DFT results

| Compound | Symmetry | Case | experiment | Functional | Result |
|---|---|---|---|---|---|
| AlInP2 | P-4m2 | - | - | GFN1-xTB (tight binding) | GH 28.50 GPa; modulus of elasticity (Hill average) 75.29 GPa; excess enthalpy over a mechanical mixture of F-43m InP and F-43m AlP -192.9 meV/atom; Poisson's ratio (Hill) 0.321; longitudinal acoustic velocity (polycrystalline average) 5.508 km/s; polycrystalline transverse sound velocity 2.829 km/s |
| aluminium nitride (AlN) | - | (10-10) surface plane, 5.4 Å thick film | bulk AlN (wurtzite, P63mc): band gap 6.28 eV (300 K) | DFT (LDA) | calculated bandgap 2.67 eV |
| Rh2CoNi2Al5 (100) surface | C2/m | 17.6 Å thick film | - | PW91 | workfunction 4.12 eV |
| ordered AlSe0.875S0.125 | P3m1 | - | - | HSE06@PBE | calculated largest energy gap near the Fermi level 1.852 eV; calculated HOMO-LUMO gap 1.852 eV |